First-principles data

C6F8O4 (space group P-1, No. 2), uniaxial strain ∥ [100]: +1.5% by PBEsol+D3(BJ) -> theoretical smallest direct gap 3.118 eV
YScC3N6 (space group Cm, No. 8) by BLYP -> volume 12.6 Å³/atom
BaHgSi (space group P63/mmc, No. 194) by DFT (r2SCAN) (remark: without LO-TO splitting) -> top optical phonon 234 cm-1
YOI (space group R-3m), +2.4% biaxial strain in the (0001) plane by rev-vdW-DF2 -> hole mass (harmonic mean over directions) 0.815 m_e, energy relative to the unstrained cell 10.62 meV/atom, mean in-plane stress, positive in tension 2.941 GPa